[HSE06 ΔSCF on r2SCAN geometries] amorphous Ga-Zn-O with Ga:Zn = 1:5, nearest metal to an H on metal at an O vacancy holding two H (charge 0) (remark: not checked against measurements; a learned potential made the glass; most sites include a lasting rearrangement of the glass): site-averaged Ga 2p CLS (6 Ga sites, site BE minus mean Ga BE in the defect-free film) = 0.08 eV, minimum Ga 2p core-level binding-energy shift over 6 Ga sites (relative to the Ga mean in the defect-free film) = -0.12 eV, maximum ΔE_B(Ga 2p) over 6 Ga-occupied sites, referenced to the mean for Ga in the defect-free film = 0.45 eV, Ga 2p XPS BE shift variability between sites where the probed atom is Ga (1 SD, n = 6) = 0.22 eV, site-averaged Zn 2p CLS (10 Zn sites, site BE minus mean Zn BE in the defect-free film) = 0.29 eV, minimum Zn 2p core-level binding-energy shift over 10 Zn sites (relative to the Zn mean in the defect-free film) = -0.18 eV
[HSE06 ΔSCF on r2SCAN geometries] amorphous phase of In-Ga-Zn-O with 1:4:1 cation stoichiometry, Ga atom (neighbours O at 1.80, 1.83, 1.89 and 1.91 Å; nearest metal Ga at 3.01 Å), quenched, defect-free, sample ID 6 (remark: not checked against measurements; a learned potential made the glass): XPS chemical shift ΔE_b of the Ga 2p level relative to its mean in the defect-free film = 0.22 eV
[LAK ΔSCF on r2SCAN geometries] amorphous phase of In-Ga-Zn-O with 1:3:2 cation stoichiometry, Ga atom (neighbours O at 1.82, 1.84, 1.87 and 1.89 Å; nearest metal Zn at 2.81 Å; 2.32 Å from the defect) at interstitial H (charge +1; as a hydroxyl; nearest metals Ga at 2.3 Å, Zn at 2.4 Å, Zn at 2.4 Å, Ga at 2.7 Å and Zn at 2.7 Å) (remark: not checked against measurements; a learned potential made the glass; without the cell's charged background, about 0.2 eV higher per unit of positive charge): XPS chemical shift ΔE_b of the Ga 2p level relative to its mean in the defect-free film = -0.04 eV
[r2SCAN ΔSCF on HSE06 geometries] fully strained Al0.25Ga0.75As epilayer on GaAs(001), added Ga atom (bonded to 3 Ga at 2.37 to 2.38 Å and 1 Al at 2.39 Å; 5.0 Å into the Al0.25Ga0.75As from the interface) at Ga on As's site (charge -2; 5.0 Å into the Al0.25Ga0.75As from the interface) in a stack (remark: atoms' shifts narrowly missed their lab check; one small model of the interface; the alloy is an ordered stand-in; includes this model's interface dipole): Ga 2p binding energy minus its average over interior sites of the GaAs without the defect = -2.49 eV
[r2SCAN ΔSCF] zinc-blende gallium(III) arsenide, defect pair of an As-on-Ga antisite and a Si substitutional on Ga, charge +1, atom: Ga with 4 As at 2.43 to 2.49 Å, 4.0 Å from the defect (remark: such values missed their lab check, which had only other elements; one k-point can split like atoms by about 0.3 eV): Ga 2p core-level binding energy shift from the defect-free crystal = 0.34 eV, initial-state component of the gallium 2p XPS chemical shift, referenced to the defect-free host = 0.36 eV, final-state term of the Ga 2p CLS (referenced to the defect-free bulk) = -0.02 eV
[HSE06 ΔSCF on r2SCAN geometries] amorphous In-Ga-Zn oxide (In:Ga:Zn = 4:1:1), Ga atom (neighbours O at 1.82, 1.83, 1.84 and 1.98 Å; nearest metal Ga at 3.11 Å; 2.52 Å from the defect) at interstitial H (charge +1; as a hydroxyl; nearest metals Zn at 2.4 Å, Ga at 2.5 Å, In at 2.6 Å, In at 2.8 Å and In at 2.9 Å) (remark: not checked against measurements; a learned potential made the glass; without the cell's charged background, about 0.2 eV higher per unit of positive charge): XPS chemical shift ΔE_b of the Ga 2p level relative to its mean in the defect-free film = 0.62 eV
[r2SCAN ΔSCF] amorphous In-Ga-O with In:Ga = 1:1, Ga atom (neighbours O at 1.83, 1.85 and 1.86 Å; H at 1.64 Å; nearest metal In at 3.17 Å; 1.64 Å from the defect) at an O vacancy holding one H (charge -1; as H on metal; the missing O was bonded to 1 In and 2 Ga; nearest metals Ga at 1.7 Å, In at 2.0 Å, Ga at 3.0 Å, Ga at 3.5 Å and Ga at 3.5 Å) (remark: not checked against measurements; a learned potential made the glass; it may ionize in a larger cell; metals trap two of the electrons, and in HSE06 such forms are almost never as stable as charge +1; includes a lasting rearrangement of the glass; without the cell's charged background, about 0.2 eV higher per unit of positive charge): XPS chemical shift ΔE_b of the Ga 2p level relative to its mean in the defect-free film = 0.66 eV
[HSE06 ΔSCF on r2SCAN geometries] zinc-blende GaP (F-43m), vacancy of Ga next to interstitial H, charge -2, atom: Ga with 4 P at 2.31 to 2.39 Å, 3.8 Å from the defect (remark: such values missed their lab check, which had only other elements; one k-point can split like atoms by about 0.3 eV): Ga 2p core-level binding energy shift from the defect-free crystal = -0.77 eV
[r2SCAN ΔSCF] beta-Ga2O3 (C2/m), Ti on Ga's site next to interstitial O, charge +1, on the Ga site with 6 O at 1.94 to 2.07 Å and the O site with 3 Ga at 1.84 to 1.94 Å, atom: Ga with 5 O at 1.81 to 2.08 Å, 2.1 Å from the defect (remark: such values missed their lab check, which had only other elements): Ga 2p binding energy shift with respect to the corresponding site in the pristine bulk = 0.83 eV, ΔE_B(Ga 2p) relative to the perfect-crystal Ga site average = 0.87 eV, Ga 2p BE shift due to initial-state effects, relative to the same lattice site in the pristine bulk = 0.81 eV, final-state term of the Ga 2p CLS (referenced to the equivalent site in the defect-free bulk) = 0.02 eV
[HSE06 ΔSCF on r2SCAN geometries] m-zirconium oxide, defect pair of a Ga substitutional on Zr and an Y substitutional on Zr, charge -2, atom: Ga with 6 O at 1.91 to 2.18 Å, part of the defect (remark: such values missed their lab check, which had only other elements): Ga 2p core-level shift with respect to Ga_Zr in the -1 charge state = -0.28 eV
[r2SCAN ΔSCF] amorphous In-Ga-O with In:Ga = 1:2, Ga atom (neighbours O at 1.81, 1.85 and 1.87 Å; H at 1.59 Å; nearest metal In at 3.35 Å; 1.59 Å from the defect) at an O vacancy holding one H (charge -1; as H on metal; the missing O was bonded to 3 Ga; nearest metals Ga at 1.6 Å, Ga at 2.1 Å, Ga at 2.9 Å, In at 3.1 Å and In at 3.4 Å) (remark: not checked against measurements; a learned potential made the glass; metals trap two of the electrons, and in HSE06 such forms are almost never as stable as charge +1; includes a lasting rearrangement of the glass; without the cell's charged background, about 0.2 eV higher per unit of positive charge): XPS chemical shift ΔE_b of the Ga 2p level relative to its mean in the defect-free film = -0.18 eV
[LAK ΔSCF on r2SCAN geometries] amorphous Ga-Zn-O with Ga:Zn = 1:1, nearest metal to an H on metal at interstitial H (charge -1) (remark: not checked against measurements; a learned potential made the glass; without the cell's charged background, about 0.2 eV higher per unit of positive charge; some sites include a lasting rearrangement of the glass; most sites probably have a lower form): site-averaged Ga 2p CLS (9 Ga sites, site BE minus mean Ga BE in the defect-free film) = -0.25 eV, minimum Ga 2p core-level binding-energy shift over 9 Ga sites (relative to the Ga mean in the defect-free film) = -0.45 eV, maximum ΔE_B(Ga 2p) over 9 Ga-occupied sites, referenced to the mean for Ga in the defect-free film = 0.17 eV